CuF6GaRb (C2) by r2SCAN (remark: without LO-TO splitting) -> highest-frequency Γ mode without LO–TO splitting 539 cm-1
praseodymium borate (PrBO3) (Pnma) by r2SCAN (remark: without LO-TO splitting) -> highest-frequency Γ mode without LO–TO splitting 1394 cm-1
Al10Ba3O20Pd (C2/m) by r2SCAN (remark: without LO-TO splitting) -> highest-frequency Γ mode without LO–TO splitting 938 cm-1
Ag2S3SeY2 (Cm) by r2SCAN (remark: without LO-TO splitting) -> highest-frequency Γ mode without LO–TO splitting 307 cm-1
Cr2Cs6O7 (P21/c) by r²SCAN+U (remark: without LO-TO splitting) -> highest-frequency Γ mode without LO–TO splitting 786 cm-1
langasite-type Fe3NbO14Si2Sr3 by r²SCAN+U (remark: without LO-TO splitting) -> highest-frequency Γ mode without LO–TO splitting 986 cm-1
Ca3PSb (Pmmn) by r²SCAN+rVV10 (remark: without LO-TO splitting) -> highest-frequency Γ mode without LO–TO splitting 276 cm-1
Cs2PdSb2 (Cmcm) by r²SCAN+rVV10 (remark: without LO-TO splitting) -> highest-frequency Γ mode without LO–TO splitting 226 cm-1
Ba2CoO5Y (P21/c) by r²SCAN+U (remark: without LO-TO splitting) -> highest-frequency Γ mode without LO–TO splitting 705 cm-1
B6CrInO18Sr6 (R-3) by r²SCAN+U (remark: without LO-TO splitting) -> highest-frequency Γ mode without LO–TO splitting 1319 cm-1
copper niobate (CuNb2O6) (C2/m) by r2SCAN (remark: without LO-TO splitting) -> highest-frequency Γ mode without LO–TO splitting 866 cm-1
Ag2BiF8Zn (P2/m) by r2SCAN (remark: has imaginary modes; without LO-TO splitting) -> highest-frequency Γ mode without LO–TO splitting 423 cm-1
As2Cl9Cs3 (P-3m1) by r²SCAN+rVV10 (remark: without LO-TO splitting) -> highest-frequency Γ mode without LO–TO splitting 319 cm-1
Ba2SrO3 (Immm) by r2SCAN (remark: without LO-TO splitting) -> highest-frequency Γ mode without LO–TO splitting 329 cm-1
BCa2HN2 (Pnma) by r2SCAN (remark: without LO-TO splitting) -> highest-frequency Γ mode without LO–TO splitting 1818 cm-1
AtBaNiO6 (C2) by r²SCAN+U (remark: without LO-TO splitting) -> highest-frequency Γ mode without LO–TO splitting 654 cm-1